Computed values

formula  space group  case  functional  remark  result
monoclinic BiVO₄(010)/orthorhombic TlF(100) heterojunction  -  -  r2SCAN+rVV10 with HSE06 band edges  -  valence band offset (BiVO₄ relative to TlF) -1.24 eV; conduction band offset (BiVO₄ relative to TlF) -1.59 eV
Fm-3m BaO(100) on Fd-3m Si(100), fit 2  -  -  r2SCAN+rVV10  -  shortest nearest-neighbor distance across the interface 1.65 Å; dipole-induced potential shift at the interface -2.73 eV
Sr₉In₃O₂  P3̄m1  -  DFT-r2SCAN  the crystal is unstable  energy released on reaction with solid magnesium 0.62 eV per Mg atom
γ′-Cu₃Al(100)/monoclinic HfO₂(101̄) interface  -  -  r2SCAN+rVV10  this method failed a lab check: work of separation  work of separation per unit area 1.29 J/m^2
InSe(0001) [P6̄m2]/tetragonal BiOI(001) interface  -  -  r2SCAN+rVV10  -  work of separation per unit area 0.201 J/m^2; shortest nearest-neighbor distance across the interface 3.76 Å; dipole-induced potential shift at the interface 0.0156 eV
trigonal GeO₂(101̄1)/tetragonal Na₂HgO₂(001) heterojunction  -  -  r2SCAN+rVV10 with HSE06 band edges  -  valence band offset (GeO₂ relative to Na₂HgO₂) -1.32 eV; conduction band offset (GeO₂ relative to Na₂HgO₂) 1.33 eV
cubic SrF₂(110)/antifluorite Na₂Te(110) interface  -  -  r2SCAN+rVV10  -  work of separation per unit area 0.430 J/m^2; shortest nearest-neighbor distance across the interface 2.17 Å; dipole-induced potential shift at the interface -1.47 eV
cubic BaSnO₃(100)/cubic RuS₂(100) interface  -  -  r2SCAN+rVV10  -  work of separation per unit area 1.11 J/m^2; shortest nearest-neighbor distance across the interface 2.53 Å; dipole-induced potential shift at the interface 0.308 eV
hexagonal HfB₂(0001)/trigonal MgCl₂(0001) interface  -  -  r2SCAN+rVV10  -  shortest nearest-neighbor distance across the interface 3.31 Å; dipole-induced potential shift at the interface 0.304 eV
Al0.625Ga0.375N/GaN on Al0.625Ga0.375N(0001)  -  -  HSE06 + SOC  -  conduction band offset (GaN relative to Al₀.₆₂₅Ga₀.₃₇₅N) -0.756 eV; computed bandgap of Al₀.₆₂₅Ga₀.₃₇₅N 4.61 eV; computed bandgap of GaN 3.29 eV
Ti5Ge3 on CdSe(0001)  -  -  DFT-r2SCAN  -  interfacial energy γ -0.146 J/m^2
orthorhombic PdSi(101)/cubic KTaO₃(110) interface, coincidence cell 2  -  -  r2SCAN+rVV10  this method failed a lab check: work of separation  work of separation per unit area 0.827 J/m^2
hexagonal Ti(101̄0) on top of orthorhombic Sr₂Sn(100)  -  -  r2SCAN+rVV10 with HSE06 band edges  this method failed a lab check: a barrier's change between two metals on one substrate  E_c − E_F at the interface 0.0931 eV; E_F − E_v at the interface 0.435 eV
cubic NaCl(100)/kesterite Cu₂ZnSnS₄(100) heterojunction  -  -  r2SCAN+rVV10 with HSE06 band edges  -  valence band offset (NaCl relative to Cu₂ZnSnS₄) -1.99 eV; conduction band offset (NaCl relative to Cu₂ZnSnS₄) 3.37 eV
V₃Cr  Fm3̄m  nonmagnetic calculation  DFT-r2SCAN  -  computed bandgap 0.0 eV
junction between InGaAs (In content 68.75%) and AlAsSb (Sb content 18.75%), (001) orientation, at the in-plane lattice constant of In₀.₂₅Ga₀.₇₅As  -  -  HSE06 + SOC  -  conduction band offset (AlAs₀.₈₁₂₅Sb₀.₁₈₇₅ relative to In₀.₆₈₇₅Ga₀.₃₁₂₅As) 0.739 eV; valence band offset (In₀.₆₈₇₅Ga₀.₃₁₂₅As relative to AlAs₀.₈₁₂₅Sb₀.₁₈₇₅) 0.404 eV; computed bandgap of In₀.₆₈₇₅Ga₀.₃₁₂₅As 0.505 eV; computed bandgap of AlAs₀.₈₁₂₅Sb₀.₁₈₇₅ 1.65 eV
Al₂O₃ with an AuPb overlayer  -  -  r2SCAN with HSE06 band edges  a learned potential made the glass; doubtful  E_F − E_v at the interface 4.33 eV
Pm-3m KTaO3(110) on Fm-3m HfO2(110)  -  -  r2SCAN+rVV10 with HSE06 band edges  -  valence band offset (KTaO₃ relative to HfO₂) -0.787 eV; conduction band offset (KTaO₃ relative to HfO₂) -2.79 eV
α-Pt₂Si(100)/monoclinic HfO₂(111) interface  -  -  r2SCAN+rVV10  -  shortest nearest-neighbor distance across the interface 1.71 Å; dipole-induced potential shift at the interface 0.905 eV
GaN–Ta₂Ti₂O₉ interface  -  -  r2SCAN with hybrid band edges  a learned potential made the glass  valence band offset (VBO, barrier for holes) 1.06 eV
P3121 BeF2(01-11) on P42/mnm SnO2(100), fit 2  -  -  r2SCAN+rVV10 with HSE06 band edges  -  valence band offset (BeF₂ relative to SnO₂) -2.02 eV; conduction band offset (BeF₂ relative to SnO₂) 6.19 eV
Pbcn Mo2C(010) on F-43m ZnS(110)  -  -  r2SCAN+rVV10 with HSE06 band edges  this method failed a lab check: a barrier's change between two metals on one substrate  E_c − E_F at the interface 1.21 eV; E_F − E_v at the interface 2.19 eV
Fd-3m YNi2(110) on F-43m BeS(110)  -  -  r2SCAN+rVV10  -  shortest nearest-neighbor distance across the interface 2.18 Å; dipole-induced potential shift at the interface -0.494 eV
Fm-3m LaMg3(111) on P63/mmc WS2(0001)  -  -  r2SCAN+rVV10 with HSE06 band edges  this method failed a lab check: a barrier's change between two metals on one substrate  E_c − E_F at the interface 0.428 eV; E_F − E_v at the interface 1.08 eV
fcc Ag(111) on top of rhombohedral InF₃(011̄2), coincidence cell 2  -  -  r2SCAN+rVV10 with HSE06 band edges  this method failed a lab check: a barrier's change between two metals on one substrate  E_c − E_F at the interface 1.34 eV; E_F − E_v at the interface 5.10 eV
cubic BaZrO₃(110)/cubic CdS(110) heterojunction  -  -  r2SCAN+rVV10 with HSE06 band edges  -  valence band offset (BaZrO₃ relative to CdS) -1.24 eV; conduction band offset (BaZrO₃ relative to CdS) 1.33 eV
junction between GeSn (Sn content 12.5%) and Si, (001) orientation, at the in-plane lattice constant of Si₀.₅Ge₀.₅  -  -  HSE06 + SOC  -  conduction band offset (Si relative to Ge₀.₈₇₅Sn₀.₁₂₅) -0.544 eV; valence band offset (Ge₀.₈₇₅Sn₀.₁₂₅ relative to Si) 1.04 eV; computed bandgap of Si 0.793 eV
trigonal ZrS₂(0001)/cubic ZrO₂(111) heterojunction  -  -  r2SCAN+rVV10 with HSE06 band edges  -  valence band offset (ZrS₂ relative to ZrO₂) 0.494 eV; conduction band offset (ZrS₂ relative to ZrO₂) -2.83 eV
Cd₃Zn₁₃O₂S₁₄  P4̄m2  -  DFT-r2SCAN  -  atomic volume 19 Å3/atom
MgIn2SnN4  Pmn21  (210) surface  DFT-r2SCAN  -  surface energy γ 1.6 J/m^2
tetragonal NbAs(001) on top of cubic ZnS(100)  -  -  r2SCAN+rVV10 with HSE06 band edges  this method failed a lab check: a barrier's change between two metals on one substrate  E_c − E_F at the interface 1.93 eV; E_F − E_v at the interface 1.47 eV
ZrS3 on Cu2WS4  -  -  r2SCAN+rVV10 with HSE06 band edges  -  conduction band offset (ZrS₃ relative to Cu₂WS₄) -0.743 eV